Simulation summary

[LAK ΔSCF on r2SCAN geometries] InGaZnO4 with an amorphous structure, Ga atom (with a share of the trapped electrons; neighbours O at 1.92, 1.94 and 1.94 Å; nearest metal Zn at 2.48 Å; 3.1 Å from the defect) at interstitial H (charge -1; as a hydroxyl; nearest metals Ga at 2.4 Å, Ga at 2.5 Å, Zn at 2.8 Å, Ga at 2.9 Å and Ga at 3.1 Å) (remark: not checked against measurements; a learned potential made the glass; metals trap two of the electrons, and in HSE06 such forms are almost never as stable as charge +1; without the cell's charged background, about 0.2 eV higher per unit of positive charge): Ga 2p core-level binding energy shift relative to the Ga average in the defect-free film = -0.62 eV